{"compound": "TiN electrode on a bilayer dielectric of 1.8-nm-thick HfO₂ and 0.4-nm-thick SiO₂ with 3 nitrogen atom(s) in the oxygen plane and 4 rhenium atom(s) in the contact plane", "method": "GGA-PBE", "separation work [J/m²]": 6.19}